Simulation summary

[hybrid DFT (HSE06)] Al1 Fe2 W1 (space group P4/mmm, no. 123), (110) surface plane, 8.1 Å slab (remark: doubtful: it includes the strain energy of another functional's geometry): surface energy = 2.67 J/m²
[DFT (LDA)] In1 Rh4 Se8 (space group F-43m, no. 216), (001) surface plane, 5.3 Å slab (remark: doubtful: it includes the strain energy of another functional's geometry): surface energy = 0.55 J/m²
[DFT-PBEsol] Ti4SnN2O (space group P-6m2), (11-20) surface, 7.6 Å film: surface energy = 2.00 J/m²
[optB88-vdW] Rb2CuTaSe4 (space group Fddd), (010) surface, 6.9 Å film (remark: doubtful: it includes the strain energy of another functional's geometry): surface energy = 0.32 J/m²
[r2SCAN+rVV10] TiFe2Si (space group Fm-3m), (110) surface, 9.9 Å film: surface energy = 3.34 J/m²
[DFT-PBEsol] Sc4InAl (space group P-6m2), (11-20) surface, 7.4 Å film: surface energy = 1.34 J/m²
[DFT (r2SCAN)] HgF2 (space group Fm-3m), (110) surface, 3.9 Å film: surface energy = 0.46 J/m²
[DFT (r2SCAN)] C1 N1 Nb1 Ta1 (space group P3m1, no. 156), (11-20) surface plane, 6.0 Å slab: surface energy = 2.89 J/m²
[DFT (LDA)] C1 Mo2 (space group Pnnm, no. 58), (110) surface plane, 10.4 Å slab (remark: doubtful: it includes the strain energy of another functional's geometry): surface energy = 3.40 J/m²
[DFT (r2SCAN)] Li2O (space group Pnma), (001) surface, 8.7 Å film: surface energy = 0.70 J/m²
[AM05] Al4 Cu1 Pd1 Y2 (space group Amm2, no. 38), (010) surface plane, 4.2 Å slab (remark: doubtful: it includes the strain energy of another functional's geometry): surface energy = 1.65 J/m²
[PET-MAD-S 1.6 (machine-learned potential)] Au2 Cu3 (space group R-3m, no. 166), (0001) surface plane, 3.6 Å slab: surface energy = 1.35 J/m² [experiment: Cu0.6Au0.4 (alloy): mean surface energy 0.93 J/m² (1123 K)]